Calculated properties

We ran HSE06 hybrid DFT on AlCsF₆K₂ (space group P2₁/c) and found that its theoretical smallest direct band-gap energy Eg,dir is 8.40 eV and its theoretical band gap including spin-orbit coupling is 8.34 eV. When LiNiSnO4 (space group Imma) is calculated with r²SCAN+U, the electron effective mass along the a axis is 1.3 m0, the electron mass parallel to the b-axis is 3.6 m0 and the electron effective mass me* along the c direction is 3.7 m0. When Br₄GaNaTl₂ (space group P2/m) is calculated with r²SCAN+rVV10, the hole eff. mass (6° from ab-plane normal) is 0.35 m0, the effective hole mass parallel to b is 0.37 m0 and the mh* (6° from a) is 0.40 m0. When TeTi (space group I4₁md) is calculated with r2SCAN meta-GGA, the Im ε_inter at ħω = 3 eV is 13 and the Im ε_inter at ħω = 5 eV is 10. We ran r2SCAN meta-GGA on Ca₂Y (space group P-3m1) and found that its shortest Ca–Y distance is 3.77 Å. We ran r2SCAN meta-GGA on AgCu3Se3 (space group R-3) and found that its volume-specific absorption cross-section σ_abs/V of a small sphere in H₂O (400–700 nm) is 17 μm²/μm³ and its volume-specific absorption cross-section σ_abs/V of a small sphere in H₂O (700–1350 nm) is 19 μm²/μm³. We ran r2SCAN meta-GGA on MoRu (space group Cmmm) and found that its g(EF) is 0.47 per eV per atom. When In₂La₆Pt (space group P-62m) is calculated with r2SCAN meta-GGA, the magnetization M is 0.10 μ_B/atom. We ran r²SCAN+rVV10 on RbK3Pd2P2 (space group Pm) and found that its magnetization M is 0.13 μ_B/atom. We ran r²SCAN+rVV10 on MgSe₂Zn (space group Pmn2₁) and found that its elastic shear modulus is 21.5 GPa, its Young's modulus (Y) is 57.4 GPa, its Poisson coefficient is 0.34, its density is 4.25 g cm⁻³, its K is 58.2 GPa and its elastic anisotropy index Aᵁ is 0.13. We ran r²SCAN+rVV10 on ISeZr (space group Pmmn) and found that its plasma energy is 3.54 eV, its root-mean-square Fermi velocity is 5.98 ×10⁵ m/s, its λ × ρ0 is 24.7 ×10⁻¹⁶ Ω m², its minimum plasma energy ħω_p is 0.43 eV, its largest principal plasma frequency is 5.38 eV and its ρλ along the most favorable axis is 11.6 ×10⁻¹⁶ Ω m². We ran r2SCAN meta-GGA on Y2NiIr (space group Amm2) and found that its g(EF) is 0.59 per eV per atom. When Cl₈FeIn₂ (space group C2/m) is calculated with r²SCAN+U+rVV10, the theoretical smallest direct band-gap energy Eg,dir is 2.96 eV. When VPt4 (space group I4/m) is calculated with r2SCAN meta-GGA, the elastic shear modulus is 97.5 GPa, the Young's modulus (Y) is 258 GPa, the Poisson coefficient is 0.33, the density is 18.6 g cm⁻³, the K is 246 GPa and the elastic anisotropy index Aᵁ is 0.53. We ran r²SCAN+rVV10 on K₃Pu₃S₈Sn (space group R-3m) and found that its magnetic moment at the Pu site is 4.64 μB and its magnetic moment at the Sn site is 0.03 μB. We ran r2SCAN meta-GGA on IrRuScTi (space group F-43m) and found that its reflectivity at 450 nm is 49 %, its reflectivity at 550 nm is 51 %, its reflectivity at 633 nm is 55 % and its reflectivity at 650 nm is 56 %.